When CuBe2GaS4 (I-42m) is calculated with AFQMC on cohesion (against r²SCAN), the correction by AFQMC to the cohesive energy is 0.01 eV per atom.

We ran r²SCAN on intermetallic CaCo$_2$Ga$_3$ (Cmcm, #63) and found that its formation energy is -0.34 eV per atom.